DFT results

compound	case	functional	remark	average absolute ¹¹⁵In quadrupole coupling constant C_Q over 21 sites occupied by In [MHz]	¹¹⁵In nuclear quadrupole coupling constant C_Q (absolute value, minimum over 21 indium sites) [MHz]	¹¹⁵In C_Q magnitude (max. of 21 In sites) [MHz]	1σ scatter of absolute ¹¹⁵In C_Q values over 21 sites occupied by In [MHz]	absolute value of C_Q(¹¹⁵In), averaged over the 6 sites with 3-fold oxygen coordination [MHz]	absolute value of C_Q(¹¹⁵In), averaged over the 10 sites with 4-fold oxygen coordination [MHz]
indium zinc oxide (amorphous, 1 In per 2 Zn)	metal with a share of the trapped electrons at an O vacancy holding one H (charge -1; with two electrons trapped on metals)	HSE06 on r2SCAN geometries	such values missed their lab check, which had only other elements; a learned potential made the glass; most sites may ionize in a larger cell; some sites include a lasting rearrangement of the glass; most sites are probably less stable than at charge +1	274	170	438	66	323	247